Simulation summary

r2SCAN predicts that 2H-SiC has a density of 3.22 g/cm³, an energy above competing phases of -295 meV/atom and a cohesive energy of 6.44 eV/atom. Experimentally, it has a density of 3.2 g/cm³ (2H wurtzite, single crystal, X-ray density, X-ray diffraction). Experimentally, SiC (phase not stated) has a cohesive energy of 295 kcal/mol, or 6.4 eV per atom (four-coordinate structure).